## Ni2 Ta1 (I4/mmm), uniaxial [110] strain of +1%
PET-MAD-S 1.6 (machine-learned potential) results
total energy per atom referenced to zero strain: 1.242 meV atom⁻¹
σ (uniaxial, tension positive): 3.078 GPa

## Ag2 O1 (P-3m1), in the Ti2O lattice
DFT (r2SCAN) results
density of electronic states g(E) within roughly 0.2 eV on either side of the Fermi level: 0.526 states/eV per atom
mean Fermi speed: 4.453 10⁵ m/s
Drude ħω_p (rms average over x, y and z): 5.304 eV
bare in-plane plasma frequency ωp,ab: 5.256 eV
c-axis unscreened plasma energy: 5.397 eV
bulk resistivity × MFP, directional mean: 9.406 10⁻¹⁶ Ω m²